We ran DFT-r2SCAN on La₂Au₄ZnSi₃ [#115] and found that its electronic DOS at the Fermi energy is 0.36 per eV per atom.